Simulation summary

Calculations on substitutional As on the Ta site in ferroelectric TaLiO₃ (space group R3c) (1 in 8) with HSE06 yield a calculated largest energy gap near the Fermi level of 4.451 eV and a calculated HOMO-LUMO energy gap ΔEHL of 4.451 eV. In experiments on undoped TaLiO3 (R3c), the band gap is 4.7 eV.
Calculations on substitutional Se on the S site (site 3 of 3) in CdS (cadmium sulfide) (space group R3m) (1 in 12) with r2SCAN+D3(BJ)-ATM yield a substitution energy of 0.26 eV.
Calculations on Hf₅Ru₄In intermetallic (space group P4/mmm) with PET-OMat-S (machine-learned potential) (remark: without LO-TO splitting) yield a top zone-centre optical mode of 205 cm-1.
With MACE-MPA-0 (machine-learned potential), we obtain for TiTaAlN (titanium tantalum aluminum nitride) (space group P-6m2) a C44 of 127.0 GPa, a VRH Poisson's ratio of 0.268, a longitudinal sound velocity vl (polycrystalline) of 6.521 km/s, a polycrystalline transverse sound velocity of 3.673 km/s and an elastic Debye temperature θD of 511.0 K.
Calculations on a (111)-oriented slab of Ni₆Zn₂N (nickel zinc nitride) (about 12 Å thick (on the ordered crystal's own axes)) with N12 yield an electronic DOS in a window of about ±0.2 eV centered on the Fermi energy of 0.505 states/eV per atom.
With HSE12s, we obtain for the (110) surface plane of SrCa₄Mg intermetallic (space group P4/mmm) (8.5 Å film) (remark: doubtful: it includes the strain energy of another functional's geometry) a specific surface energy of 0.46 J m-2.
With SG4, we obtain for substitutional Si on the Ga site in TaPt₉Ga₂ intermetallic (space group P4/mmm) (1 in 8) an electronic DOS in a window of about ±0.4 eV centered on the Fermi energy of 0.402 states/eV per atom.
Calculations on a neutral I vacancy in ZrVI₆ (zirconium vanadium iodide) (space group P-31m) (24-atom cell, from the pure elements) with SevenNet-0+D3(BJ) (machine-learned potential) (remark: not the ground state) yield a formation enthalpy of 2.15 eV.
Calculations on the (001) surface plane of CoPt₂ intermetallic (space group I4₁/amd) (17.2 Å film) with MACE-MPA-0 (machine-learned potential) yield a specific surface energy of 2.37 J m-2.
Calculations on Sr₂Rh intermetallic (space group Fm-3m) with r²SCAN yield a length of lattice vector a of 7.286 Å, a D_calc of 4.777 g/cm³, an average nearest-neighbour interatomic distance of 3.155 Å and a shortest interatomic contact of 3.155 Å.
Calculations on TiMoSe4 (space group Cm) with r2SCAN+D3(BJ) yield a V/N of 20.9 Å³ per atom.
Calculations on MnFe₄Pt₄Ni intermetallic (space group P4mm) with HSE06 (remark: not the ground state; doubtful: the cell isn't fully relaxed) yield a formation energy of -0.50 eV/atom.
Calculations on substitutional Rh on the W site (6-fold site) in triclinic W₂La₂O₉ (1 in 4) with r2SCAN+rVV10 yield a net spin magnetic moment per cell of 3 μ_B and a maximum site-projected spin moment of 1.039 μ_B.
Calculations on Zr substituting for Hf in ScHfN2 (space group P4/mmm) (1 in 8) with r²SCAN yield a substitution energy of -0.02 eV.
With r2SCAN+SOC, we obtain for the (010) surface plane of Ca₂Pd₂Ge (calcium palladium germanide) (space group C2/c) (11.2 Å film) an electronic DOS in a window of about ±0.2 eV centered on the Fermi energy of 0.478 states/eV per atom.
With r2SCAN+rVV10, we obtain for a neutral H interstitial in CsMnVCl₆ (cesium manganese vanadium chloride) (space group P312) (27-atom cell, from the pure elements) (remark: doubtful: the reference from which the result counts may be unsound) a formation enthalpy of 0.35 eV.
With HSE06, we obtain for the (010) surface plane of Au₇Zn₂Ga₂ intermetallic (space group Imm2) (12.4 Å film) a calculated energy band gap of 0.00 eV.
Calculations on S substituting for O (site 3 of 4) in K6CuSi2O8 (space group P-1) (6.25% S) with r2SCAN+D3(BJ)-ATM (remark: doubtful) yield a calculated largest energy gap near the Fermi level of 1.256 eV.
With PBEsol, we obtain for ordered LaIr₂Si₁.₇₅Ge₀.₂₅ (space group I-42m) an electronic DOS in a window of about ±0.4 eV centered on the Fermi energy of 0.539 states/eV per atom and a mixing energy relative to LaIr₂Ge₂ and LaIr₂Si₂ in the P4/nmm structure of -2.190 meV per atom.
Calculations on ordered In₀.₇₅Ga₀.₂₅S (space group Cm) with r2SCAN+D3(BJ) yield a V/N of 25.1 Å³ per atom.
Calculations on substitutional Ag on the Y site in Y₃ScO₆ (yttrium scandium oxide) (space group R-3) (1 in 12) with PET-OMat-S (machine-learned potential) yield a substitution energy of 9.84 eV.
Calculations on ordered Cd₀.₂Hg₀.₈Se₀.₂Te₀.₈ (space group Imm2) with Stillinger-Weber (force field) yield a bulk modulus K of 44 GPa.
Calculations on substitutional La on the Ca site in SrCaGaSi (strontium calcium gallium silicide) (space group Amm2) (1 in 7) with PET-OMAD-S (machine-learned potential) yield a substitution energy of -0.34 eV.
Calculations on a neutral Rh vacancy in Rh₂Pt intermetallic (space group I4/mmm) (27-atom cell, Pt-rich) with LDA (remark: doubtful: it includes the strain energy of another functional's geometry) yield a formation enthalpy of 2.28 eV.
With r2SCAN+rVV10, we obtain for the (110) AcSCl surface (space group F-43m) (17.2 Å film) a calculated energy band gap of 3.54 eV.
With LDA, we obtain for the (111) surface plane of RuIr₃ intermetallic (space group Pm-3m) (11.0 Å film) an electronic DOS in a window of about ±0.2 eV centered on the Fermi energy of 1.299 states/eV per atom.
With r2SCAN+D4, we obtain for the (10-10) delafossite GaCuO₂ surface (5.1 Å film) (remark: doubtful) an electron work function of 5.03 eV.
Calculations on a neutral V vacancy in Nb2VMo (space group F-43m) (32-atom cell, from the pure elements) with HSE06 (remark: doubtful: it includes the strain energy of another functional's geometry) yield a formation enthalpy of 3.32 eV.
With MS-PBEl, we obtain for CaPtGe (calcium platinum germanide) (space group P2₁3) an electronic DOS in a window of about ±0.4 eV centered on the Fermi energy of 0.301 states/eV per atom.
Calculations on the (010) InAgSeTe surface (space group Cc) (13.3 Å film) with r²SCAN yield a VBM depth below vacuum of 5.55 eV.
With PBEsol, we obtain for AgCu₃Ge₂S₆ (space group P1) a formation energy of -0.33 eV/atom.
With HISS, we obtain for substitutional As on the N site (site 2 of 2) in In₃NP₂ (space group Cm) (1 in 6) a calculated largest energy gap near the Fermi level of 0.711 eV and a calculated HOMO-LUMO energy gap ΔEHL of 0.711 eV.